r2SCAN with HSE06 band edges run on Ca4Si2O7F2 [P2_1/c], V_Si center, 4e (0.23, 0.19, 0.63) finished: triple donor level (3+/2+) above Ev = 0.24 eV, triple donor level (3+/2+) below Ec = 6.21 eV, double donor level (2+/+) above Ev = 0.98 eV, double donor level (2+/+) below Ec = 5.47 eV, donor level (+/0) above Ev = 2.08 eV, donor level (+/0) below Ec = 4.38 eV
r2SCAN+U run on Fe2GeO4 [I41/a], (110) surface, ending in half a plane of Fe2O4 over Ge, from the bulk band edges finished: electron affinity = 4.65 eV
r2SCAN+rVV10 run on RbInS2(1 1 1) slab [C2/c], top layer In, then 2 Rb finished: surface energy = 0.46 J m⁻²
HSE06 run on Cs3(B12H12)Br(10-11) slab [R-3m], top layer a half layer of Cs2Br, then H, from the bulk band edges finished: electron affinity = 0.26 eV
r2SCAN run on Pt2Si3 [P63/mmc], (0001) surface, ending in Si over Pt finished: surface energy = 1.29 J m⁻²
r2SCAN+rVV10 with HSE06 band edges run on hafnium triselenide (HfSe3) [P2_1/m], F_Se center, 2e (0.74, 0.25, 0.45) finished: donor level (+/0) above Ev = 0.90 eV, donor level (+/0) below Ec = 0.04 eV
HSE06 run on CoPO3F·3H2O(1 1 -1) slab [P-1], top layer 2 O, then 2 H, from the bulk band edges finished: valence band maximum below the vacuum level = 7.47 eV
HSE06 run on MnSeS [C2/m] finished: computed Eg (1L) = 0.09 eV
r2SCAN with HSE06 band edges run on orthorhombic CaZrO3 [Pnma], Al on Zr's site (remark: further charges may be stable) finished: 300 K emission peak width (FWHM) for capture of a CBM electron by the 0 charge state = 0.72 eV
r2SCAN run on post-perovskite calcium iridate, dilute limit of Cu doping (remark: it replaces Ir; with a chemical potential of -0.12 eV for the replaced atom) finished: solution energy relative to the elemental solute = 0.78 eV
r2SCAN+rVV10 run on MgCl2·H2O(1 0 2) slab [Pnma], top layer a half layer of Cl, then Cl finished: computed E_gap at the surface = 4.82 eV
r2SCAN run on La6PtSn2(10-10) slab [P-62m], top layer La, then Sn and La finished: surface energy = 0.82 J m⁻²
HSE06 run on SrAs2O6 [P-31m], C_O center finished: donor level (+/0) above Ev = 3.11 eV, donor level (+/0) below Ec = 2.49 eV
r2SCAN run on CaLaMg(1 0 1) slab [P4/nmm], top layer 2 Mg, then CaLa and, on the other side, top layer CaLa, then CaLa finished: mean specific surface energy = 0.74 J m⁻², average of the principal surface stresses (mean of both faces, tension positive) = 0.6 N/m
r2SCAN with HSE06 band edges run on Cs2Pd(N3)4 [P21/c], P on N's site, site 4e at 0.16 0.68 0.63 (remark: further charges may be stable) finished: unpaired-electron count n_unp at a net charge of +1 = 1, unpaired-electron count n_unp at a net charge of 0 = 0.00
r2SCAN+rVV10 run on Ge2As2Te5 [P-3m1] finished: shortest As–Te distance = 2.83 Å, shortest Ge–Te distance = 2.93 Å